Computed values

[LDA on r2SCAN+rVV10 geometries] freestanding (011)-oriented ZrO2 thin film 8 cation layers thick, cut from the ferroelectric orthorhombic Pca2_1 phase, polar axis c, with 1 × (O replaced by N on the positive face and O replaced by F on the negative face) per 38 Å² cell (remark: not checked against measurements; rough, as the bare film leaves this phase): energy change from the bare film (per pair of charges put on the faces, taking up HF and NH3 and giving off H2O, negative if favorable) = 1.883 eV
[HSE06 on r2SCAN+rVV10 geometries] freestanding (001)-oriented Hf0.5Zr0.5O2 thin film 8 cation layers thick, cut from the ferroelectric orthorhombic Pca2_1 phase, polar axis c, Hf and Zr in alternate planes, with 2 H2O taken up on each face per 26 Å² cell, faces named by its polarization as cut (remark: the same calculation in r2SCAN+rVV10 missed its lab check; the film left that phase as it relaxed, and what it became depends on the search; rough, as the bare film leaves this phase): adsorption energy per H2O relative to the bare film (negative if favorable) = -1.369 eV
[PBEsol on r2SCAN+rVV10 geometries] freestanding (111)-oriented HfO2 thin film 5 cation layers thick, cut from the ferroelectric orthorhombic Pca2_1 phase, polar axis c, with 4 H2O taken up on each face per 45 Å² cell (remark: the same calculation in r2SCAN+rVV10 missed its lab check; includes the effect of the field from its faces' net charge): adsorption energy per H2O relative to the bare film (negative if favorable) = -1.179 eV